Task: estimate the DFT-r2SCAN result for trigonal Cm₂O₂S [P3̄m1].
Answer: absolute value of the nuclear quadrupole coupling constant of sulfur 2.30 MHz and highest pure quadrupole resonance frequency of sulfur 1.15 MHz

Task: estimate the r2SCAN+rVV10 result for monoclinic Cs₂Sr₂NpS₆ [C2/m].
Answer: absolute value of the nuclear quadrupole coupling constant of strontium 25.6 MHz and highest pure quadrupole resonance frequency of strontium 4.26 MHz

Task: estimate the DFT-r2SCAN result for BaSrGdNbO6 [P-1].
Answer: absolute value of the nuclear quadrupole coupling constant of strontium 50.2 MHz and highest pure quadrupole resonance frequency of strontium 8.29 MHz

Q: What does DFT-r2SCAN give for Sr5Ni2Bi [I4/mcm]?
A: The absolute value of the nuclear quadrupole coupling constant of bismuth is 94.9 MHz and the highest pure quadrupole resonance frequency of bismuth is 15.8 MHz.